Q: What does a tunnelling model on HSE06 with spin–orbit coupling give for substitutional P on Si site 4 (1 Ni, 2 Ge and 2 Si neighbors) in plane 2 of the amorphous Ni<sub>0.50</sub>(Si,Ge)0.50/Si<sub>0.5</sub>Ge<sub>0.5</sub> interface (sample 4)?
A: The log10(ρc [Ω·cm²]) is -8.78.

Task: estimate the a tunnelling model on HSE06 with spin–orbit coupling result for B substituting for Si in plane 3 (site 1, 4 Si neighbors) at the a-Co<sub>0.50</sub>Si<sub>0.50</sub>/Si interface, sample 3.
Answer: log10(ρc [Ω·cm²]) -9.29

Q: What does a tunnelling model on HSE06 with spin–orbit coupling give for Se substituting for Si in plane 2 (site 2, 4 Si neighbors) at the a-Ni<sub>0.50</sub>Si<sub>0.50</sub>/Si interface, sample 4?
A: The log10(ρc [Ω·cm²]) is -9.21.

Q: What does a tunnelling model on r2SCAN (VASP, relaxed) give for Sb for Ge in plane 4 (site 1, with 4 Ge as neighbours) at a contact of amorphous Ti0.50Ge0.50 on Ge, sample 1?
A: The log10(ρc [Ω·cm²]) is -9.64.

Q: What does a tunnelling model on HSE06 with spin–orbit coupling give for the Sb dopant occupying Si site 4 in plane 2 of an amorphous Ti<sub>0.50</sub>Si<sub>0.50</sub> contact to Si (1 Ti and 4 Si nearest neighbors, sample 15)?
A: The log10(ρc [Ω·cm²]) is -9.16.

Task: estimate the a tunnelling model on HSE06 with spin–orbit coupling result for In substituting for Si in plane 4 (site 1, 4 Si neighbors) at the a-Ti<sub>0.33</sub>Si<sub>0.67</sub>/Si interface, sample 2.
Answer: log10(ρc [Ω·cm²]) -9.23

Q: What does a tunnelling model on HSE06 with spin–orbit coupling give for C for Ge in plane 2 (site 5, with 3 Ge and 1 Si as neighbours) at a contact of amorphous Ti0.50(Si,Ge)0.50 on Si0.5Ge0.5, wide sample 9?
A: The log10(ρc [Ω·cm²]) is -8.51.

Task: estimate the a tunnelling model on HSE06 with spin–orbit coupling result for the B dopant occupying Si site 3 in plane 1 of an amorphous Ti<sub>0.50</sub>Si<sub>0.50</sub> contact to Si (4 Ti and 2 Si nearest neighbors, sample 7).
Answer: log10(ρc [Ω·cm²]) -8.71